When wurtzite GaN with Be on 12.5% of the cation sites and Hf on 12.5% of the cation sites (stress-free, one quasi-random Ga36Be6Hf6N48 cell) is calculated with LDA (remark: the same calculation in r2SCAN+rVV10 missed its lab check), the basal-plane high-frequency permittivity ε∞,11, 3 ∥ c is 6.02 and the ε∞ (E ∥ c) is 6.27.
When one Ne atom in amorphous AlN (at one cell's lowest site, centred 1.57 Å from the nearest atom of the undisturbed glass, closest contact Ne to Al 2.26 Å, at rest) is calculated with r²SCAN+rVV10 (remark: a learned potential made the glass; bonds of the glass change; counted from a lower form of the glass), the Bader topological charge of Ne is -0.10 e, the Δr_max of the host atoms is 1.51 angstrom and the strain energy E_strain of the host glass is 0.26 eV.
We ran r²SCAN ΔSCF on r²SCAN+rVV10 geometries on a surface Ru atom (bonded to H, 6 Al and 4 Ru; 0.1 Å above the adsorbate-free surface's top heavy atom; one of 2 alike) beside reacted BuSH (split into C4H9S (on Ru) and H (on Ru)) on bare RuAl(110) (coverage 1.00 per nm²) (remark: its lab check passed, but had no case like this; other products may be lower) and found that its ΔEB(Ru 3d5/2) relative to the substrate line is -0.06 eV, its initial-state contribution to the Ru 3d5/2 core-level shift relative to the substrate peak is 0.03 eV and its relaxation contribution to the Ru 3d5/2 chemical shift with respect to the substrate peak is -0.09 eV.
When an O atom (bonded to 3 In and 1 Ga at 1.93 to 2.35 Å) (the higher in coupling of 2 such) in In-Ga-Zn oxide (amorphous, 3:1:1 metal atomic ratio) (defect-free, quenched sample 2) is calculated with r2SCAN (remark: such values missed their lab check; a learned potential made the glass; the sign means little, as η is near 1), the oxygen-17 quadrupolar coupling C_Q is 1.10 MHz and the η (EFG) is 0.94.
When an O atom (bonded to 2 Ga and 1 Zn; 2.88 Å from the defect) at interstitial H (charge +1; as a hydroxyl; nearest metals Ga at 2.3 Å, Ga at 2.7 Å, In at 2.8 Å, Zn at 2.9 Å and In at 3.0 Å) in non-crystalline InGaZnO4 formed by cooling at 3 kelvin per picosecond is calculated with r2SCAN (remark: not checked against measurements; a learned potential made the glass; includes a lasting rearrangement of the glass; without the cell's charged background, about 0.2 eV higher per unit of positive charge; with the core hole its sign may differ), the initial-state oxygen 1s core-electron binding energy minus its mean value in the film without defects is 0.10 eV and the initial-state O 1s core-level shift (CLS) from the same atom's binding energy in the pristine structure is -0.29 eV.
When the gas-phase reaction CH3Br → CH3 + Br is calculated with a collision-limit estimate on CCSD(T)//PBE0-D3(BJ) (remark: not checked against measurements), the log10 of the upper-bound first-order rate constant (s⁻¹) in the high-pressure limit at 200 °C is -15.1, the log10 of the upper-bound first-order rate constant (s⁻¹) in the high-pressure limit at 300 °C is -9.6 and the log10 of the upper-bound first-order rate constant (s⁻¹) in the high-pressure limit at 400 °C is -5.7.
When the reaction HCl* + O* → OH* + Cl* on Mo/N-terminated β-Mo2N(001) is calculated with harmonic transition-state theory on RPBE//rev-vdW-DF2 (remark: no saddle, as the path falls straight to the products), the log10 kb (s⁻¹ per site, unit coverages) at 300 °C is 1.5.
We ran r²SCAN+rVV10 on a single nickel adatom on a bare ZrN(100) surface (unreacted with the surface) (remark: this method missed its lab check) and found that its energy required to remove the adatom from the surface to vacuum as a free atom is 3.32 eV.
We ran r²SCAN+rVV10 on the band of the bend of OH bonded to three Mg and Mo (the higher in wavenumber of 2 such; one mode per cell) at the reacting site after the step O-H* + MoO2Cl2 → O-MoO2Cl* + HCl on hydroxylated MgO(111), with 13.1 bridging OH per nm² (0.9 nm² cell) (remark: not checked against measurements; the product may have lower forms) and found that its surface-normal component of the infrared intensity per cell is 110 km/mol.
When the gas-phase dissociation AlH2(NMe3) → AlH(NMe3) + H is calculated with r²SCAN-D4//ωB97X-D3(BJ) (remark: not checked against measurements), the bond strength (BDE, 0 K) is 2.75 eV.
When dissociation of adsorbed SiI3CH3 into SiI2CH3* and I* on Si-terminated NbSi2(10-12) is calculated with rev-vdW-DF2 (remark: this method missed its lab check; an adsorbed state has a lower form, perhaps behind a barrier), the barrier height from the adsorbed reactant to the transition state is 0.20 eV.
We ran rev-vdW-DF2 on transfer of CH3NCH2 from adsorbed Hf(CH3NCH2) to the Hf/N-terminated HfN(100) surface, leaving Hf* (remark: the program warned about an electronic state) and found that its stretched Hf-C bond length in the TS geometry (bond breaking) is 3.99 angstrom, its imaginary frequency of the transition state (magnitude, rigid slab) is 100 cm-1, its q_ads(TS), net Bader charge is -0.89 e and its zero-point energy correction to the forward activation energy is -0.03 eV.
We ran DD-PBE0 on HSE06 geometries on Vac_N in beta-silicon nitride (space group P6_3/m, hexagonal) (charge 0, spin 1/2, on the N site with 3 Si at a mean 1.73 Å, about Cs symmetry, nucleus: Si with 3 N at 1.76 to 1.80 Å, 3.02 Å from the atom with the most spin) (remark: the isotropic part lacks core polarization) and found that its isotropic hyperfine constant a(²⁹Si) is -161 MHz and its axial component b of the ²⁹Si hyperfine tensor (A∥ = a + 2b) is -11.5 MHz.
When 4.5×10²⁰ cm⁻³ Sb-doped SiC (polytype 3C, F-43m, C-site dopant fraction 0.926%) (periodic array of neutral dopants, at the undoped r2SCAN lattice, no spin-orbit coupling) is calculated with r2SCAN (remark: the same calculation in HSE06 missed its lab check), the height of the Fermi level above the valence band top is 1.789 eV, the electron Drude effective mass is 0.326 mₑ and the unscreened plasma energy ħω_p is 1.38 eV.
We ran rev-vdW-DF2 on cyclo[CH(SiH)CHCHCHCH] adsorbed on Si-terminated C49-TiSi2(021) (axes a < c < b) and found that its shortest bond between an Si atom of the adsorbate and an Si atom of the surface is 2.36 angstrom, its nearest surface Ti distance from adsorbate Si is 2.81 angstrom, its nearest surface Si distance from adsorbate C is 1.98 angstrom, its d(Si–H) in the adsorbate is 1.50 angstrom, its d(Si–C) in the adsorbate is 1.92 angstrom and its longest C-C bond length in the adsorbate is 1.56 angstrom.
We ran HSE06 on Pca21-phase Hf0.5Zr0.5O2 with yttrium on 6.25% of its cation sites, 1.56% of its O sites vacant to compensate and a further 3.12% vacant without compensation (stress-free, one quasi-random Hf15Zr15Y2O61 cell, single domain, axis 1 the long one and 3 along the polarization as counted from fluorite) (remark: not checked against measurements) and found that its elastic stiffness constant C11 is 334 GPa, its elastic stiffness constant C22 is 382 GPa, its elastic stiffness constant C33 is 375 GPa, its elastic stiffness constant C23 is 127 GPa, its elastic stiffness constant C13 is 103 GPa and its elastic stiffness constant C12 is 134 GPa.